First-principles data

crystal; space group; functional; result
CdKAs; #129; r2SCAN; mean atomic volume 27.6 Å³/atom
TiAu4; I4/m; r2SCAN; "ρ_calc 16.37 g cm⁻³; electronic density of states at the Fermi level N(EF) 0.45 per eV per atom"
BiRhZr; #216; r2SCAN; "largest principal effective mass of holes 0.53 m_e; vertical energy spacing from the valence band edge to the next band below 0.00 eV; minimum energy separation to the next conduction band for states near the CBM 0.36 eV; minimum splitting between the top two valence bands near the VBM 0.00 eV; limited DOS mass of electrons calculated with r2SCAN 3.69 m_e"
KRbI3; #8; r²SCAN+rVV10; mean atomic volume 46.7 Å³/atom